{"compound": "gas-phase dissociative ionization e⁻ + Ir(NMe2)2 → Ir(NMe2)⁺ + NMe2 + 2 e⁻", "method": "ωB97M-V//ωB97X-D3(BJ)", "remark": "not checked against measurements; a ground state's spin is unsure", "thermodynamic threshold energy at 0 K [eV]": 10.57}
{"compound": "SiO2/Al0.25Ga0.75N system (polar Al0.25Ga0.75N orientations)", "system": "O atom (bonded to 1 Si at 1.62 Å and 1 Al at 1.75 Å with an angle of 125°; 0.9 Å into the amorphous SiO2 from the interface at the metal face (0001) of Al0.25Ga0.75N) in a stack", "method": "HSE06 ΔSCF", "remark": "atoms' shifts narrowly missed their lab check; one small model of the interface", "E_B − ⟨E_B⟩ for O 1s (average taken inside the amorphous SiO2) [eV]": -1.07}
{"compound": "Si(100)-(2×1), with one H on each dimer atom, then modified (added HF: 0.8 per nm²)", "system": "recoil ejection of SiHF from the surface, kick along the outward normal to the group SiHF as a whole, which has 2 Si-Si bonds to the surface and whose Si lies 1.34 Å below the highest atom, 1.18 nm² cell at 0 K", "method": "PBEsol on r2SCAN geometries", "remark": "the same calculation in r2SCAN missed its lab check on differences between elements' cohesive energies", "neutral SiHF removal energy at frozen geometry [eV]": 4.39}
{"compound": "hydroxylated α-Al2O3(0001) with 15.3 bridging OH/nm², after substitution of 10.2 OH/nm² by Br", "system": "reaction OH(surface) + 1/2 Br2(g) → Br(surface) + 1/2 O2(g) + 1/2 H2(g), 1.37 nm² cell", "method": "HSE06//r2SCAN+rVV10", "remark": "not checked against measurements; a rebuilt layer, which a real surface needn't reach", "average reaction energy from zero to this coverage [eV]": 2.51}
{"compound": "ring cleavage of surface-bound cyclo[C(CH2CH3)(O)CHCHCHCHCH] to give the open-chain species CH3CH2C(O)CHCHCHCHCH* on Mo(110)", "method": "rev-vdW-DF2", "remark": "not checked against measurements", "energy change of the surface reaction, each species adsorbed on its own [eV]": -0.47}
{"compound": "V_O in amorphous In-Ga-Zn-O (In:Ga:Zn = 3:2:1 at. ratio)", "system": "174-atom sample no. 7", "method": "HSE06 (relaxed in HSE06)", "remark": "a learned potential made the glass; not checked against measurements; the RPA puts such levels lower in energy", "E_C − ε(+2/0) with each charge state at its lowest-energy site [eV]": -0.12}
{"compound": "dissociation of gaseous FSO3H into SO2F and OH", "system": "parent molecule: fluorosulfonic acid", "method": "CCSD(T)//ωB97X-D3(BJ)", "remark": "not checked against measurements", "BDE(0 K) [eV]": 3.94}
{"compound": "a-In2O3", "system": "In atom (with a share of the trapped electrons; neighbours O at 2.12, 2.17, 2.20 and 2.26 Å; nearest metal In at 3.04 Å; 4.05 Å from the defect) at interstitial H (charge -1; as a hydroxyl; nearest metals In at 2.6 Å, In at 2.7 Å, In at 2.8 Å, In at 2.9 Å and In at 2.9 Å)", "method": "r2SCAN meta-GGA", "remark": "not checked against measurements; a learned potential made the glass; it may ionize in a larger cell; metals trap two of the electrons, and in HSE06 such forms are almost never as stable as charge +1; includes a lasting rearrangement of the glass; without the cell's charged background, about 0.2 eV higher per unit of positive charge; with the core hole its sign may differ", "In 1s XPS binding energy shift (initial-state approximation) referenced to the mean of all In sites in the defect-free film [eV]": 0.16, "In 1s binding energy shift in the initial-state approximation, relative to the same atom without the defect [eV]": 0.20}
{"compound": "two-atom system of uncharged B and O in free space", "system": "lowest electronic state found, relative to the separate atoms", "method": "scalar-relativistic LDA", "remark": "not checked against measurements", "interaction energy ΔE_int at 0.6 Å [eV]": 64.70, "interaction energy ΔE_int at 0.7 Å [eV]": 28.52, "interaction energy ΔE_int at 0.8 Å [eV]": 8.538, "interaction energy ΔE_int at 0.9 Å [eV]": -2.046, "interaction energy ΔE_int at 1 Å [eV]": -7.293}
{"compound": "InGaZnO4 (amorphous, low density, 5.53 g/cm³)", "system": "O atom (bonded to 1 Ga and 2 Zn; 3.14 Å from the defect) at interstitial H (charge +1; as a hydroxyl; nearest metals Zn at 2.5 Å, In at 2.6 Å, Zn at 2.6 Å, Ga at 2.7 Å and Zn at 2.9 Å)", "method": "HSE06 on r2SCAN geometries", "remark": "such values missed their lab check; a learned potential made the glass; the structure isn't a minimum in HSE06; includes a lasting rearrangement of the glass", "¹⁷O quadrupole coupling C_Q (eQV_zz/h) [MHz]": -3.97}
{"compound": "aqueous cleavage of the Ge-O bond of GeH(GeH3)2-OH (a cluster model of germanium) by HF with H3O⁺", "system": "3 further explicit waters, etchant at 1 mol/L, its parts already together, associative path", "method": "PBE0-D3(BJ)/SMD//B3LYP-D4", "remark": "this method missed its lab check; the change with temperature is unreliable; rough, as its top isn't a saddle", "log10 of the Eyring rate constant per bond (s⁻¹) at 80 °C and 1 M preassociated etchant": 8.9}
{"compound": "SiMe3Cl adsorbed on bare β-Mo2N(001)", "system": "coverage 0.69 per nm², intact", "method": "vdW-DF2", "remark": "the surface is metastable, as it has a lower form; at best metastable, as a reacted form is lower in r2SCAN+rVV10", "shortest interfacial Cl-Mo bond, adsorbate Cl to substrate Mo [angstrom]": 2.80}